Calculated properties

Crystal, Space group, Functional, Remark, Static relative permittivity
tetragonal GeIn2MgN4, "I-4, no. 82", DFT-PBEsol, doubtful, 11.7